| formula | symmetry | case | theory | remark | result |
|---|---|---|---|---|---|
| amorphous In-Ga-Zn oxide (In:Ga:Zn = 1:1:2) | - | Zn atom (neighbours O at 1.89, 1.91, 1.98 and 2.38 Å; nearest metal Ga at 2.79 Å; 2.49 Å from the defect) at an O vacancy (charge +2; the missing O was bonded to 4 Zn; nearest metals Zn at 2.2 Å, Zn at 2.5 Å, Zn at 2.6 Å, Ga at 3.3 Å and Ga at 3.6 Å) | HSE06 ΔSCF on r2SCAN geometries | not checked against measurements; a learned potential made the glass; without the cell's charged background, about 0.2 eV higher per unit of positive charge | core-level Zn 2p binding-energy shift (relative to its element's mean in the defect-free film) 1.01 eV |
| cubic La2O3 | #206 | indium on the lanthanum site (InLa), on the 8a site with 6 O neighbours at a mean 2.45 Å, with the pure elements as reservoirs | r2SCAN with HSE06 band edges | not checked against measurements | formation energy with Fermi level in mid gap 5.42 eV; most stable charge with Fermi level in mid gap 0.00 e |
| O-enriched TiN(001)/monoclinic ZrO2(010)/TiN(001) heterostructure (O excess of 5.5 nm⁻²) | - | La on Ti's site (0.6 Å outside the electrode's outer plane; nearest its centre are La at 0.0 Å, O at 2.2 Å and N at 2.3 Å) in a stack | PBEsol on r2SCAN geometries | atoms' shifts narrowly missed their lab check; one small model of the interface | initial-state O 1s binding-energy shift caused by the defect (one atom 3.0 Å from the defect's centre) -0.11 eV; initial-state Ti 2p binding-energy shift caused by the defect (one atom 3.1 Å from the defect's centre) -0.08 eV; initial-state Ti 2p binding-energy shift caused by the defect (one atom 3.2 Å from the defect's centre, the lower in value of 2 sorts there) -0.41 eV; initial-state Ti 2p binding-energy shift caused by the defect (one atom 3.2 Å from the defect's centre, the higher in value of 2 sorts there) -0.07 eV; initial-state O 1s binding-energy shift caused by the defect (one atom 3.3 Å from the defect's centre) -0.06 eV; initial-state Zr 3d binding-energy shift caused by the defect (one atom 3.3 Å from the defect's centre) -0.15 eV |
| Mo2C | #60 | bound B–vacancy pair, with the vacancy on the Mo site,, B next to 1 C and 4 Mo | RPBE on rescaled r2SCAN geometries | not checked against measurements | binding energy of interstitial B to the vacancy (positive if they attract, without zero-point energy) 0.78 eV; binding energy of interstitial B to the vacancy (positive if they attract, with zero-point energy from r2SCAN) 0.80 eV |
| aqueous reaction of HF2⁻ and NH4⁺ with Si(NH2)F2-N(SiH3)2 (a model cluster for Si3N4) that breaks the Si–N bond | - | 3 further explicit waters, etchant at 1 mol/L, its parts already together, associative path | r2SCAN-D4/SMD//B3LYP-D4 | this method missed its lab check; the change with temperature is unreliable; probably overstates the barrier, as another protonated group would leave first; ωB97M-V's Si-N barriers are far below those from measured etch rates | log10 of the Eyring rate per bond in s⁻¹ (80 °C, 1 mol/L of preassociated etchant) 7.0 |
| Ge | - | substitutional tantalum impurity (TaGe), charge +1, Ta relaxed off the site, like an interstitial beside a vacancy, no free-carrier scattering, 1e20 defects/cm³ | PBEsol (partly with r2SCAN force constants) + T-matrix and Boltzmann transport | the same calculation in r2SCAN missed its lab check on dopants that give free carriers; from a small supercell, whose images affect the defect strongly; the host's gap nearly or wholly closes in this functional; the force constants are rough; sensitive to a small gap between the defect's levels | mean phonon-defect scattering rate from the force-constant change alone (0.5 THz) 0.19 ns⁻¹; mean phonon-defect scattering rate from the force-constant change alone (1 THz) 18 ns⁻¹; mean phonon-defect scattering rate from the force-constant change alone (1.5 THz) 41 ns⁻¹; mean phonon-defect scattering rate from the force-constant change alone (2 THz) 100 ns⁻¹; mean phonon-defect scattering rate from the force-constant change alone (3 THz) 140 ns⁻¹; mean phonon-defect scattering rate from the force-constant change alone (4 THz) 240 ns⁻¹ |
| gaseous BH(OH) | - | name: hydrido(hydroxo)boron | binary-encounter-Bethe (BEB) theory on G0W0 levels//ωB97X-D3(BJ) | not checked against measurements | electron-impact ionization rate coefficient (Maxwellian electrons, kT = 2 eV) 1.8e-16 m³/s; electron-impact ionization rate coefficient (Maxwellian electrons, kT = 3 eV) 1.1e-15 m³/s; electron-impact ionization rate coefficient (Maxwellian electrons, kT = 5 eV) 6.2e-15 m³/s; electron-impact ionization rate coefficient (Maxwellian electrons, kT = 10 eV) 3e-14 m³/s |
| Si–Si bond oxidation by H2O2 in water (SiF3-Si(SiH3)(GeH3)2 cluster model of SiGe) | - | 3 further explicit waters, etchant at 1 mol/L, multistep oxidation | ωB97M-V/SMD//B3LYP-D4 | this method missed its lab check | electronic energy of the reactant complex relative to the separated reactants -30.9 kJ/mol; electronic energy of the first transition state relative to the separated reactants (Si-O forms and H transfer) -19.6 kJ/mol; electronic energy of the intermediate relative to the separated reactants (adduct) -32.6 kJ/mol; electronic energy of the second transition state relative to the separated reactants (2 Si-O bonds form, Si-Si breaks, O-O breaks and H transfer) 3.6 kJ/mol; electronic energy of the product complex relative to the separated reactants -561.1 kJ/mol |
| β-Si3N4(0001) surface with 6.0 NH2/nm² and 6.0 NH/nm² | - | reaction Ga-N-H* + SiH2Cl2 → Ga-N-SiH2Cl* + HCl (next cycle's ligand exchange; following N-H* + GaMe3 → N-GaMe2* + CH4 and then N-GaMe2* + NH3 → N-GaMe(NH2)* + CH4 and then N-GaMe(NH2)* + NH3 → N-Ga(NH2)2* + CH4; the grafted Ga is bonded to one N and one NH2 of the surface), 1.50 nm² cell | r2SCAN+rVV10 | - | computed gap of the thin slab with its surface states (before the step) 3.74 eV; computed gap of the thin slab with its surface states (after the step, with any gaseous product gone) 3.98 eV |
| AlN | - | molybdenum on the aluminum site (MoAl), net spin 2 μB at charge +1 and 1 μB at charge 0 | DD-r2SCAN | the spin is unsure | transition level above valence band (+1/0) 4.33 eV; transition level below conduction band (+1/0) 2.32 eV |
| non-crystalline HfO2 layer over a non-crystalline InGa3Zn2O8 underlayer | - | O atom (bonded to 3 Hf at 2.09 to 2.34 Å and 1 In at 2.38 Å; 2.5 Å from the defect's centre; 0.5 Å into the amorphous HfO2 from the interface) at an O vacancy (charge +2; 2.0 Å into the amorphous HfO2 from the interface) in a stack | r2SCAN ΔSCF on HSE06 geometries | atoms' shifts narrowly missed their lab check; one small model of the interface | core-level O 1s binding-energy shift (relative to the same atom without the defect) 0.74 eV |
| individual S atom on the (100) surface of Pt | - | - | transition-state theory on RPBE with r2SCAN+rVV10's prefactor | the same calculation in r2SCAN+rVV10 missed its lab check on barriers | rate per path of hopping in the easiest direction (25 °C) 0.17 s⁻¹; rate per path of hopping in the easiest direction (100 °C) 83 s⁻¹; rate per path of hopping in the easiest direction (250 °C) 97000 s⁻¹; rate per path of hopping in the easiest direction (400 °C) 4.8e+06 s⁻¹ |
| reaction Ti(N(CH3)2)3(Cp)* → Ti(N(CH3)2)3* + (Cp)* on Si-terminated C54-TiSi2(111) precovered with 8.8 Cl per nm² | - | 1.82 nm² cell | RPBE//rev-vdW-DF2 | the surface itself rearranges; counts from the reactant's rearranged layer; may include a further rebuilding of the surface; a lower path may have been missed | energy of the transition state relative to the gas-phase reactant 2.33 eV |
| InN (0001) surface, 2×2, In adatoms, otherwise adsorbate-free | - | reaction B(C2H5)3(g) → B(C2H5)2* + C2H5* (dissociative adsorption; B(C2H5)2 goes to the In adatom and C2H5 to the In rest atom) at an adatom and the nearest rest atom (bare In and bare In), 1.30 nm² cell | r2SCAN+rVV10 | not checked against measurements; its electronic state is in doubt; the path was followed in a higher electronic state; the surface has already gained unpaired spins | adsorption energy before reaction (negative if bound) -0.76 eV |
| (Ca, Zr) co-substituted perovskite BaTiO3 (2 Ca on Ba sites and 2 Zr on Ti sites per 8 formula units) | - | one quasi-random cell, stress-free, space group Cm, pseudocubic axes a ≤ b ≤ c, single domain at 0 K and fixed strain | DFT (PBEsol) | the same calculation in r2SCAN+rVV10 missed its lab check; functionals disagree over twofold along one direction; the cell is polar, so this may be a frozen ferroelectric's response; its symmetry isn't settled | mean static permittivity 52.0; static permittivity along a 64.9; static permittivity along b 64.9; static permittivity along c 26.4 |
| surface reaction Rh(cyclo[C(CH2)CHCHCHCH])_ads → Rh_ads + cyclo[C(CH2)CHCHCHCH]_ads on Rh(111) | - | - | harmonic transition-state theory on r2SCAN+rVV10//rev-vdW-DF2 | the same calculation in rev-vdW-DF2 missed its lab check on barriers; an adsorbate's ring lies on the surface, and has nearly left its metal; the saddle has no imaginary mode on a rigid slab; the slab's lower magnetic state isn't used | log10 of the forward rate constant in s⁻¹ (200 °C) 8.6; log10 of the forward rate constant in s⁻¹ (300 °C) 9.3; log10 of the forward rate constant in s⁻¹ (400 °C) 9.9 |